Simulation summary

Formula  Space group  System  Functional  Remark  Result
BaHfCCl  R3m  (11-20) surface, 3.6 Å film  DFT (PBE)  -  mean distance to the nearest neighbour 2.376 Å; distance between the film's outermost nuclei 2.946 Å; shortest distance between two atoms 2.046 Å
SnZn₃O₄  #8  -  MACE-MPA-0 (machine-learned potential)  -  formation energy -1.41 eV per atom
W₄Mo(010) surface  #69  4.5 Å film  revPBE  -  work function 4.24 eV
HfZr₃Se₈  #164  ultrathin sheet, 3 layers  rev-vdW-DF2  -  electron affinity 5.46 eV
bcc Fe(111) surface  #229  7.2 Å film  DFT (PBEsol)  -  mean distance to the nearest neighbour 2.348 Å; distance between the film's outermost nuclei 6.237 Å; shortest distance between two atoms 2.321 Å
MoSSe  #164  ultrathin sheet, 3 layers  PBE+D3(BJ)  -  cleavage energy 0.59 J/m²
BiSbTe₃  #160  ultrathin sheet, 3 layers  r²SCAN+D4  doubtful  ionization potential 4.86 eV
ScTa₂V  #25  Nb(Sc), 1 in 8  DFT (PBE)  doubtful  density of states within about 0.4 eV of the Fermi level 1.447 states/eV per atom; net spin moment of the cell 12.36 μB
BiSbSe2Te  -  neutral Se vacancy (next to 1 Bi and 2 Sb) in a sheet, 20-atom cell  DFT-LDA  -  calculated widest gap near the Fermi level 0.513 eV; calculated gap between filled and empty levels 0.342 eV
TiSb₂  -  thin (101)-oriented layer, about 11 Å thick, with Pb for the outermost Sb  DFT (PBEsol)  -  mean distance to the nearest neighbour 2.779 Å; height between the outermost atoms 9.499 Å; distance from a replaced site to the nearest atom of the rest of the film 2.841 Å
AgReO4  I41/a  (001) surface, 14.5 Å film  r2SCAN meta-GGA  -  electron affinity 4.90 eV
HfZrS₄  #10  -  r²SCAN+D3(BJ)-ATM  -  volume 22.7 Å³ per atom
In₃AlGa₂Se₆  -  ultrathin sheet  r2SCAN meta-GGA  -  calculated band gap 2.08 eV
W₃Ag  #10  neutral V(Ag), 24-atom cell, Ag-rich  DFT (PBE)  -  formation energy 0.88 eV
GeSi₅  #156  P(Ge) (site 2 of 2), 1 in 6  vdW-DF  -  calculated widest gap near the Fermi level 0.520 eV; calculated gap between filled and empty levels 0.000 eV
monoclinic NaOH  P21/m  -  HSE06@PBE  -  calculated band gap 4.86 eV
Sn₂SSe₃  #164  Cl(Se) (site 3 of 3), 16.7% Cl  r²SCAN+D3(BJ)  -  calculated widest gap near the Fermi level 0.228 eV; calculated gap between filled and empty levels 0.000 eV
GaAl₃O₆  #146  neutral V(Ga), 40-atom cell, from the pure elements  SevenNet-0 (machine-learned potential)  -  formation energy 8.12 eV
CoCuAl(112̄0) surface  #156  6.7 Å film  DFT (PBE)  -  net magnetic moment 0.49 μB per atom
FeCoB  Ima2  (010) surface, 7.5 Å film  DFT (PBEsol)  -  density of states within about 0.2 eV of the Fermi level 0.847 states/eV per atom; spin polarisation near the Fermi level -43.60 %; largest spin moment on one atom 2.567 μB
InGa₃Al₂Sb₆  #156  neutral V(Sb) (site 5 of 6), 36-atom cell, from the pure elements  DFT (PBEsol)  doubtful  formation energy 2.91 eV
Al₂SnO₅  #63  -  SevenNet-0 (machine-learned potential)  -  formation energy -2.47 eV per atom
CoNiSi4  R-3m  Ir substituting for Ni, 1 in 4  DFT (PBE)  -  density of states within about 0.4 eV of the Fermi level 0.229 states/eV per atom
TiMoN₂  #164  -  DFT (PBEsol)  -  elastic constant C13 183.7 GPa; elastic constant C33 798.0 GPa; elastic constant C44 271.9 GPa; Poisson's ratio (Hill average) 0.223; longitudinal speed of sound in a polycrystal 9.281 km/s; transverse speed of sound in a polycrystal 5.543 km/s